r2SCAN+rVV10 run on tetragonal P4mm BaTiO3(001) ferroelectric capacitor with Al(001) electrodes under short-circuit boundary conditions, 16 cation planes thick, ending in TiO2 below and BaO above, fcc Al strained to fit the film, started as one domain, polarized toward the top interface, polarity named as it started (remark: not checked against measurements; the film split into two opposed domains, so its polarization and field are only means; an electrode reconstructed) finished: mid-film strain along the film normal, referenced to bulk with identical in-plane lattice constants = -1.1 %
r2SCAN+rVV10 run on a shorted capacitor of tetragonal (P4mm) PbTiO3 (001) between RuO2-ended SrRuO3(001) electrodes, 17 cation planes thick, ending in PbO, cubic perovskite SrRuO3 strained to fit the film, abrupt single-domain model, with La in place of all the outermost cations at its top interface, polarized away from the top interface, reached by spontaneous reversal from the opposite polarity (remark: not checked against measurements) finished: mid-film strain along the film normal, referenced to bulk with identical in-plane lattice constants = -1.6 %, bulk ⟨Δz⟩ (mean out-of-plane polar cation–anion offset) = 0.41 Å